{"compound": "Mg2Cu", "space_group": "#70", "system": "structure optimized with r2SCAN, axes chosen so that c > b > a", "method": "r²SCAN", "Fermi velocity averaged over the Fermi surface [×10⁵ m/s]": 9.37}
{"compound": "SrAg2Si2", "space_group": "#139", "system": "crystal structure from r2SCAN", "method": "LAK", "Fermi velocity averaged over the Fermi surface [×10⁵ m/s]": 8.93}
{"compound": "SrNi5P3", "space_group": "Cmcm", "system": "r2SCAN structure, axes a < c < b", "method": "HSE06", "Fermi velocity averaged over the Fermi surface [×10⁵ m/s]": 4.31}
{"compound": "Cu2SnTe3", "space_group": "#44", "system": "r2SCAN-relaxed structure, a < c < b", "method": "r²SCAN + SOC", "remark": "without dispersion, so weakly bound layers or chains may lie too far apart; its Fermi surface is small, so slight doping could change this greatly; it has a gap, or nearly one, in some functional, so may be no metal", "Fermi velocity averaged over the Fermi surface [×10⁵ m/s]": 3.92}
{"compound": "L12 MgAg3", "system": "crystal structure from r2SCAN", "method": "r²SCAN", "Fermi velocity averaged over the Fermi surface [×10⁵ m/s]": 14.0}
{"compound": "NiPdAs", "space_group": "#189", "system": "crystal structure from r2SCAN", "method": "LAK", "Fermi velocity averaged over the Fermi surface [×10⁵ m/s]": 4.36}
{"compound": "WGe2", "space_group": "Pnma", "system": "r2SCAN structure, axes b < a < c", "method": "HSE06", "Fermi velocity averaged over the Fermi surface [×10⁵ m/s]": 4.65}
{"compound": "Nb3Ga2", "space_group": "P4/mbm", "system": "r2SCAN structure", "method": "LAK", "Fermi velocity averaged over the Fermi surface [×10⁵ m/s]": 5.13}
{"compound": "Ni3InN", "space_group": "Pm-3m", "system": "r2SCAN structure", "method": "HSE06", "Fermi velocity averaged over the Fermi surface [×10⁵ m/s]": 6.28}
{"compound": "Au2Al", "space_group": "#62", "system": "relaxed using the r2SCAN functional, b the shortest axis and c the longest", "method": "PBEsol", "Fermi velocity averaged over the Fermi surface [×10⁵ m/s]": 10.4}
{"compound": "Heusler Ni2NbSn", "system": "crystal structure from r2SCAN", "method": "r²SCAN", "remark": "the lattice has imaginary phonons at 295 K in one or more functionals", "Fermi velocity averaged over the Fermi surface [×10⁵ m/s]": 4.77}
{"compound": "TaRhTe4", "space_group": "#31", "system": "structure optimized with r2SCAN, axes chosen so that c > b > a", "method": "HSE06", "remark": "without dispersion, so weakly bound layers or chains may lie too far apart; its Fermi surface is small, so slight doping could change this greatly; this method found a gap on its coarse mesh, which may be false", "Fermi velocity averaged over the Fermi surface [×10⁵ m/s]": 3.21}
{"compound": "Li2PdSb", "space_group": "#216", "system": "crystal structure from r2SCAN", "method": "HSE06", "Fermi velocity averaged over the Fermi surface [×10⁵ m/s]": 9.85}
{"compound": "Mg3In", "space_group": "P63/mmc", "system": "r2SCAN structure", "method": "r²SCAN + SOC", "Fermi velocity averaged over the Fermi surface [×10⁵ m/s]": 10.2}
{"compound": "CsCl-type ScPt", "system": "crystal structure from r2SCAN", "method": "HSE06", "remark": "the lattice has imaginary phonons at 295 K in one or more functionals", "Fermi velocity averaged over the Fermi surface [×10⁵ m/s]": 10.1}
{"compound": "La4C2Br5", "space_group": "#71", "system": "structure optimized with r2SCAN, axes chosen so that c > b > a", "method": "r²SCAN + SOC", "remark": "without dispersion, so weakly bound layers or chains may lie too far apart", "Fermi velocity averaged over the Fermi surface [×10⁵ m/s]": 4.33}
{"compound": "Ca4Rh3H12", "space_group": "Im-3m", "system": "r2SCAN structure", "method": "r²SCAN + SOC", "Fermi velocity averaged over the Fermi surface [×10⁵ m/s]": 8.57}
{"compound": "LaAlSi2", "space_group": "#164", "system": "crystal structure from r2SCAN", "method": "PBEsol", "Fermi velocity averaged over the Fermi surface [×10⁵ m/s]": 6.39}
{"compound": "SrCu2Si2", "space_group": "#139", "system": "crystal structure from r2SCAN", "method": "r²SCAN + SOC", "Fermi velocity averaged over the Fermi surface [×10⁵ m/s]": 8.63}
{"compound": "HfNiAl", "space_group": "#189", "system": "crystal structure from r2SCAN", "method": "PBEsol", "Fermi velocity averaged over the Fermi surface [×10⁵ m/s]": 4.01}
{"compound": "Hg3NbF6", "space_group": "#162", "system": "crystal structure from r2SCAN", "method": "r²SCAN + SOC", "remark": "without dispersion, so weakly bound layers or chains may lie too far apart", "Fermi velocity averaged over the Fermi surface [×10⁵ m/s]": 16.1}
{"compound": "L21 ScAu2In", "system": "crystal structure from r2SCAN", "method": "LAK", "Fermi velocity averaged over the Fermi surface [×10⁵ m/s]": 8.68}
{"compound": "ZrIrSi", "space_group": "#62", "system": "relaxed using the r2SCAN functional, b the shortest axis and c the longest", "method": "LAK", "Fermi velocity averaged over the Fermi surface [×10⁵ m/s]": 3.19}
{"compound": "La4CoCd", "space_group": "#216", "system": "crystal structure from r2SCAN", "method": "LAK", "Fermi velocity averaged over the Fermi surface [×10⁵ m/s]": 1.88}